According to r2SCAN+rVV10, polar o-ZrO2 co-doped with cation-site Y (3.12%) and anion-site F (1.56%) (at zero stress, single quasirandom Zr31YO63F supercell without domain walls, tensor axes: 1 long axis, 3 along P (P = 0 in fluorite)) (remark: not checked against measurements) has an elastic constant C11 of 371 GPa, an elastic constant C22 of 383 GPa, an elastic constant C33 of 371 GPa, an elastic constant C23 of 126 GPa, an elastic constant C13 of 110 GPa and an elastic constant C12 of 146 GPa.
At the LDA level, wurtzite-structure Al0.83Sc0.17N with 12.5% of its cation sites occupied by Y (cell and ions relaxed to zero stress, one Al34Sc8Y6N48 SQS cell, single ferroelectric domain) (remark: not checked against measurements) shows an elastic constant C11 of 288 GPa, an elastic constant C12 of 154 GPa, an elastic constant C13 of 132 GPa, an elastic constant C33 of 214 GPa and an elastic constant C44 of 93 GPa.
According to r2SCAN, wurtzite-structure GaN with 16.7% of its cation sites occupied by Y (cell and ions relaxed to zero stress, one Ga40Y8N48 SQS cell, single ferroelectric domain) (remark: not checked against measurements) has an elastic constant C11 of 286 GPa, an elastic constant C12 of 130 GPa, an elastic constant C13 of 111 GPa, an elastic constant C33 of 281 GPa and an elastic constant C44 of 77 GPa.
According to HSE06, wz-GaN:Ca,Zr with 8.33% Ca and 8.33% Zr as percentages of all cation sites (cell and ions relaxed to zero stress, one Ga40Ca4Zr4N48 SQS cell, single ferroelectric domain) (remark: not checked against measurements) has an elastic constant C11 of 301 GPa, an elastic constant C12 of 131 GPa, an elastic constant C13 of 107 GPa, an elastic constant C33 of 297 GPa and an elastic constant C44 of 82 GPa.